DFT results

Formula, Functional, Remark, Result
Fm-3m PbS(100) on Amm2 BaTiO3(100), r2SCAN+rVV10 with HSE06 band edges, this method missed its lab check, conduction band offset ΔEc (positive if lower in BaTiO3) -0.39 eV
MoO3(100) (Pnma) with a Bi2SiO5(100) (Cmc21) overlayer, r2SCAN+rVV10 with HSE06 band edges, this method missed its lab check, conduction band offset ΔEc (positive if lower in MoO3) 2.42 eV
CaAgAs(10-10) (P-62m) with a SrIn2P2(0001) (P63/mmc) overlayer, r2SCAN+rVV10 with HSE06 band edges, this method missed its lab check, conduction band offset ΔEc (positive if lower in CaAgAs) 0.36 eV
I4/mmm CaO2(001) on Immm Na2PtO2(001), r2SCAN+rVV10 with HSE06 band edges, this method missed its lab check, conduction band offset ΔEc (positive if lower in Na2PtO2) 0.33 eV
Pb2ZrTiO6(110) (I4mm) [perovskite (100)] with a BaZrN2(001) (P4/nmm) overlayer, r2SCAN+rVV10 with HSE06 band edges, this method missed its lab check, conduction band offset ΔEc (positive if lower in Pb2ZrTiO6) -0.42 eV
Ibam Ba2ZnAs2(010) on Fm-3m PbS(100), r2SCAN+rVV10 with HSE06 band edges, this method missed its lab check, conduction band offset ΔEc (positive if lower in PbS) 1.13 eV
CsPbCl3(100) (Pm-3m) with a Mg2Sn(111) (Fm-3m) overlayer, r2SCAN+rVV10 with HSE06 band edges, this method missed its lab check, conduction band offset ΔEc (positive if lower in CsPbCl3) 0.04 eV
Te(10-10) (P3121) with a PdSe2(001) (Pbca) overlayer, r2SCAN+rVV10 with HSE06 band edges, this method missed its lab check, conduction band offset ΔEc (positive if lower in Te) -0.20 eV
BiCuS2(100) (Pnma) with a ZnSnSb2(110) (I-42d) overlayer, r2SCAN+rVV10 with HSE06 band edges, this method missed its lab check, conduction band offset ΔEc (positive if lower in BiCuS2) 0.15 eV
Ca2ZnN2(001) (I4/mmm) with a CsPbF3(100) (Pm-3m) overlayer, r2SCAN+rVV10 with HSE06 band edges, this method missed its lab check, conduction band offset ΔEc (positive if lower in Ca2ZnN2) 0.32 eV
I-43d Bi4Ge3O12(110) on Pm-3m LaAlO3(110), r2SCAN+rVV10 with HSE06 band edges, this method missed its lab check, conduction band offset ΔEc (positive if lower in LaAlO3) -1.11 eV
PbBr2(100) (Pnma) with a PbSe(100) (Fm-3m) overlayer, r2SCAN+rVV10 with HSE06 band edges, this method missed its lab check, conduction band offset ΔEc (positive if lower in PbBr2) -0.75 eV
"AlInP2(001) (P-4m2) [zincblende (100)] with a MgGeP2(001) (I-42d) overlayer, lattice match 2", r2SCAN+rVV10 with dielectric-dependent hybrid r2SCAN band edges, not checked against measurements, conduction band offset ΔEc (positive if lower in AlInP2) -0.11 eV
BiOBr(001) (P4/nmm) with an InN(10-10) (P63mc) overlayer, r2SCAN+rVV10 with HSE06 band edges, this method missed its lab check, conduction band offset ΔEc (positive if lower in BiOBr) 0.44 eV
I-42d CaGeN2(110) on Fm-3m PbTe(111), r2SCAN+rVV10 with HSE06 band edges, this method missed its lab check, conduction band offset ΔEc (positive if lower in PbTe) 2.55 eV
ZnIn2Se4(100) (I-4) with a BiOBr(001) (P4/nmm) overlayer, r2SCAN+rVV10 with HSE06 band edges, this method missed its lab check, conduction band offset ΔEc (positive if lower in ZnIn2Se4) 0.07 eV
PbSe(100) (Fm-3m) with a ZnSe(110) (F-43m) overlayer, r2SCAN+rVV10 with HSE06 band edges, this method missed its lab check, conduction band offset ΔEc (positive if lower in PbSe) 1.11 eV
Pbca PdSe2(001) on P21/m ZrSe3(101), r2SCAN+rVV10 with HSE06 band edges, -, conduction band offset ΔEc (positive if lower in ZrSe3) 0.15 eV
SnSe(010) (Cmcm) with a PbF2(110) (Fm-3m) overlayer, r2SCAN+rVV10 with HSE06 band edges, -, conduction band offset ΔEc (positive if lower in SnSe) 1.95 eV
PbS(111) (Fm-3m) with a BiF3(100) (Pnma) overlayer, r2SCAN+rVV10 with HSE06 band edges, -, conduction band offset ΔEc (positive if lower in PbS) 1.63 eV
CuAlS2(110) (I-42d) with a Si3Ge(112) (P-4m2) [diamond structure (110)] overlayer, r2SCAN+rVV10 with HSE06 band edges, not checked against measurements, conduction band offset ΔEc (positive if lower in CuAlS2) -0.72 eV
F-43m SiC(110) on Fm-3m PbF2(110), r2SCAN+rVV10 with HSE06 band edges, this method missed its lab check, conduction band offset ΔEc (positive if lower in PbF2) 0.36 eV
Y3TaO7(110) (C2221) with a PbS(111) (Fm-3m) overlayer, r2SCAN+rVV10 with HSE06 band edges, this method missed its lab check, conduction band offset ΔEc (positive if lower in Y3TaO7) -2.51 eV
"SiGe(110) (F-43m) with an AlInP2(112) (P-4m2) [zincblende (110)] overlayer, lattice match 2", r2SCAN+rVV10, not checked against measurements, conduction band offset ΔEc (positive if lower in SiGe) 0.28 eV